Calculated properties

Within ωB97M-V//ωB97X-D3(BJ), the gas-phase ion-pair formation e⁻ + MoCpH(CO)2 → MoCpH(CO)⁻ + CO⁺ + e⁻ (remark: not checked against measurements; a ground state's spin is unsure) is found to have a 0 K thermochemical limit for the reaction of 14.85 eV.
gaseous BF(OH)2 (name: fluorodihydroxyborane) was studied in ωB97M-V//ωB97X-D3(BJ), where its contribution of oxygen 2p atomic orbitals to the molecular orbital that loses an electron on vertical ionization equals 99 % and its rms radius of the hole orbital for vertical ionization equals 1.4 Å.
Within PBEsol + transition-state theory with r2SCAN vibrations, the palladium adatom on a (10-11)-oriented, Pd-terminated surface of Fe2P-structure Pd2Si (bulk-terminated, minimum-surface-energy termination) (remark: the same calculation in r2SCAN missed its lab check on pure metals' adatoms; the vibrations may not be converged with the k-points; the crystal distorts easily, so it may depend on the cell; may be far off, as the crystal is nearly unstable; the path runs obliquely to this direction) is found to have a log10 of the defect diffusion coefficient along [010] in cm²/s at 300 °C of -12.7.
a metal-ferroelectric-metal stack of (001)-oriented P4mm KNbO3 and Pd(001) electrodes at zero bias (17 cation planes thick, ending in NbO2, fcc Pd strained to fit the film, abrupt single-domain model, at the interface that the polarization points away from) was studied in r2SCAN+rVV10 (remark: not checked against measurements), where its interplanar distance from the film's interfacial cation layer to the nearest electrode plane equals 2.25 Å, its out-of-plane buckling of the electrode's atomic layer adjacent to the film equals 0.00 Å, its areal charge density σ of the nearer electrode half from Bader analysis equals -0.10 e/nm², its average net charge on the film's outermost oxygen atoms from Bader analysis equals -1.17 e and its z(outermost O) − z(outermost cations) in the film (z pointing outward) equals 0.06 Å.
The reaction C4H9S* → C4H8 + S* + H* at a full inhibitor layer of butanethiol (bound by BuSH + OH* → C4H9S* + H2O; 3.0 per nm²) on hydroxylated monoclinic ZrO2(-111), with 4.5 bridging OH per nm² (1.33 nm² cell) was studied in transition-state theory on r2SCAN+rVV10 (remark: this method missed its lab check on layers' densities and losses; the loss may only thin the layer; with estimated vibrations), where its log10(r_net / s⁻¹) per site at 150 °C, competing reactions neglected equals -12.6, its log10(r_net / s⁻¹) per site at 250 °C, competing reactions neglected equals -7.7, its log10(r_net / s⁻¹) per site at 350 °C, competing reactions neglected equals -4.3 and its log10(r_net / s⁻¹) per site at 450 °C, competing reactions neglected equals -1.9.
Within DFT-HSE06, an Al atom (bonded to 1 H at 1.68 Å and 4 O at 1.79 to 1.96 Å; bonded to the added H; 1.6 Å into the amorphous Al2O3 from the interface) at interstitial H (charge -1; 2.2 Å into the amorphous Al2O3 from the interface) in a stack of amorphous Al2O3 on amorphous SiO2 (remark: one small model of the interface; includes a wider rearrangement of the stack) is found to have a ground-state Al partial charge from intrinsic atomic orbitals of 1.22 e.
Within transition-state theory on CCSD(T)//PBE0-D3(BJ), the gas-phase reaction AsH2(OEt) → AsH + EtOH (remark: not checked against measurements; the products need a change of spin) is found to have a lg(k∞/s⁻¹) at T = 200 °C of -9.7, a lg(k∞/s⁻¹) at T = 300 °C of -5.6 and a lg(k∞/s⁻¹) at T = 400 °C of -2.7.
the reaction Al(CH3)3F* + IrF5* → Al(CH3)2F* + Ir(CH3)F5* on Al/Ir-terminated IrAl(110) was studied in r2SCAN+rVV10//rev-vdW-DF2 (remark: this method puts whole depositions too far uphill), where its reaction energy relative to isolated adsorbed species, without coadsorbate interactions equals 0.68 eV.
bcc W Σ5 (210)[001] symmetrical tilt grain boundary with O impurity (1 solute atom per 0.90 nm²) was studied in DFT-r2SCAN (remark: not checked against measurements), where its ΔE_seg,FS of an interstitial solute from bulk W, no solute repositioning after cleavage (negative if bound) equals -5.46 eV.
An O atom (bonded to 2 In and 2 Ga at 1.89 to 2.30 Å) in amorphous InGaZnO4 of low density (5.53 g/cm³) (defect-free, quenched sample 7) was studied in r2SCAN with semicore states (remark: such values missed their lab check; a learned potential made the glass), where its C_Q (e²qQ/h) of ¹⁷O equals 3.22 MHz.
Within ωB97X-D3(BJ), gaseous Pd(OAc)2⁺ (doublet, cation of: bis(acetato)palladium) is found to have a Hirshfeld atomic charge of Pd of 1.08 e, a Hirshfeld charge on each acetato ligand of -0.04 e, a Hirshfeld spin density on Pd of 0.88 and a Hirshfeld spin population on each acetato ligand of 0.06.
Within r2SCAN+rVV10, the removal of one surface atom as NH3(g) on AlN(10-10), with one OH on each top Al and one H on each top N, after adsorbing 1.1 HCl per nm² (surface area of 0.93 nm² per cell) (remark: not checked against measurements; an upper bound; the starting surface has a lower form) is found to have an E_rem, lowest value among the sites found, any ligands sourced from the surface of -0.30 eV.
Within a collision-limit estimate on ωB97M-V//PBE0-D3(BJ), the gas-phase reaction Ti(OH)4 → Ti(OH)3 + OH (remark: not checked against measurements) is found to have a log10 of the upper limit to the high-pressure-limit rate constant (s⁻¹) at 200 °C of -28.6, a log10 of the upper limit to the high-pressure-limit rate constant (s⁻¹) at 300 °C of -20.5 and a log10 of the upper limit to the high-pressure-limit rate constant (s⁻¹) at 400 °C of -14.8.
Within scalar-relativistic MP2, a pair of neutral Li and Ar atoms in vacuum (lowest electronic state found, relative to the separated-atom limit) (remark: not checked against measurements) is found to have a pair interaction energy at an interatomic distance of 0.05 Å of 11050.0 eV, a pair interaction energy at an interatomic distance of 0.07 Å of 7057.5 eV, a pair interaction energy at an interatomic distance of 0.1 Å of 4208.3 eV, a pair interaction energy at an interatomic distance of 0.125 Å of 2972.8 eV, a pair interaction energy at an interatomic distance of 0.15 Å of 2211.1 eV and a pair interaction energy at an interatomic distance of 0.2 Å of 1360.8 eV.
Within PBE0-D3(BJ)//ωB97X-D3(BJ), the gas-phase dissociation ZnMe(tBu) → ZnMe + tBu (remark: not checked against measurements) is found to have a bond dissociation energy (BDE) at 0 K of 2.36 eV.
Ge on Se's site in wurtzite CdSe (P63mc) (in the growth that favours it most, with chemical potentials relative to the elements of 0 eV for Ge and -1.45 eV for Se) was studied in r2SCAN+rVV10 with HSE06 band edges (remark: an unsure finite-size correction; not checked against measurements), where its E_form at the VBM (q = +4) equals 0.43 eV.
Within DFT-r2SCAN, the Σ7 (111) twist grain boundary in fcc Au (remark: not checked against measurements) is found to have a separation energy of 1.62 J m⁻².
Within rev-vdW-DF2, an adlayer of NH on Al/Sc-terminated Al3Sc(111) (1.16 nm² cell) (remark: lies above a mixture of thinner and denser layers in rev-vdW-DF2) is found to have an eΦ at an adsorbate coverage of 8.6 per nm² of 2.52 eV, an average Bader charge per adsorbate at a coverage of 8.6 nm⁻² of -1.58 e, an eΦ at an adsorbate coverage of 12.1 per nm² of 2.43 eV and an average Bader charge per adsorbate at a coverage of 12.1 nm⁻² of -1.58 e.
Within DD-RSH-CAM, a Cl-on-O substitution (ClO) in cubic Y2O3 (Ia-3, cubic) (remark: a lower state may be missing; the carriers may be the host's own; a charge may not be stable; the host's gap may be too wide; this method missed its lab check) is found to have a transition level ε(0/-1) measured from the VBM of 6.59 eV and a transition level ε(0/-1) measured down from the CBM of 0.49 eV.
the second transition state in the aqueous cleavage of the Si-O bond of Si(OH)-O at a bridgehead of the cage Si(OSiH2O)3SiH (a cluster model of SiO2) by HF2⁻ (3 further explicit waters, etchant at 1 mol/L, associative path; at this point: Si-O breaks and H transfer) was studied in B3LYP-D4/C-PCM, where its Si-O bond distance (bond to the leaving group) equals 1.997 Å and its imaginary-mode frequency ν_i (magnitude) equals 111 cm^-1.
An In atom (neighbours O at 2.09, 2.12, 2.18, 2.19 and 2.26 Å; nearest metal Ga at 3.09 Å; 4.0 Å from the defect) at an O vacancy (charge +1; the missing O was bonded to 1 In, 2 Ga and 1 Zn; nearest metals Ga at 1.8 Å, Ga at 2.3 Å, In at 2.3 Å, Zn at 2.8 Å and Ga at 3.4 Å) in amorphous In-Ga-Zn oxide (In:Ga:Zn = 2:3:1) was studied in DFT-r2SCAN (remark: not checked against measurements; a learned potential made the glass; this method's Ga and In couplings were 30 to 70% too small in two measured radicals; the isotropic part lacks core polarization; this form is never the stable one in HSE06), where its ¹¹⁵In hyperfine tensor average (A_xx + A_yy + A_zz)/3 equals 54.6 MHz, its ¹¹⁵In HFCC (smallest-magnitude principal component) equals 54.2 MHz, its principal ¹¹⁵In hyperfine coupling constant of intermediate magnitude equals 54.5 MHz and its largest-magnitude eigenvalue of the In-115 hyperfine matrix equals 55.1 MHz.
loss of one H atom from adsorbed CH3C(CH)C(CH2)CH2 to the surface, forming CH3C(C)C(CH2)CH2* and H*, on Al-terminated RuAl(100) was studied in harmonic transition-state theory on optB88-vdW//rev-vdW-DF2 (remark: the same calculation in rev-vdW-DF2 missed its lab check on barriers), where its log10 of the forward rate constant in s⁻¹ at 200 °C equals -2.4, its log10 of the forward rate constant in s⁻¹ at 300 °C equals 0.3, its log10 of the forward rate constant in s⁻¹ at 400 °C equals 2.1 and its base-10 logarithm of the per-site reverse rate constant in s⁻¹ at 300 °C and unit coverages equals 7.9.
A freestanding 0.62 nm thick membrane with (111) surface orientation, made of NiSi2 (Fm-3m, cubic) (6 atomic planes, both sides ending in Si 0.78 Å above the adjacent Ni plane as cut, ordered H overlayer adsorbed on the upper side at 8 atoms nm⁻², current in the [1-21] direction at 300 K) was studied in DFT-r2SCAN (remark: not checked against measurements; magnetic here, unlike the bulk, perhaps spuriously; for the clean film: a slightly lower magnetic state may exist), where its ballistic conductance normalised by that of the bare film for the same transport direction equals 0.864.
Within DFT-r2SCAN, Ir(Ta) Σ11 (113)/[1-10] symmetric tilt grain boundary, fcc Ir host with Ta at the boundary (1 solute atom per 0.86 nm²) (remark: this method missed its lab check) is found to have a ΔE_seg for the most stable segregation site, bulk Ir substitutional reference (negative = attractive) of -0.07 eV.